Computed values

Within LAK on r²SCAN geometries, a Ga atom (bonded to 4 O; 3.33 Å from the defect) at interstitial H (charge -1; as H on metal; nearest metals Ga at 1.6 Å, Ga at 2.1 Å, Zn at 3.3 Å, In at 3.3 Å and Ga at 3.3 Å) in amorphous InGaZnO4 (remark: such values missed their lab check; a learned potential made the glass; usually not the lowest form at this charge) is found to have a ⁷¹Ga quadrupolar coupling constant C_Q of 11.1 MHz.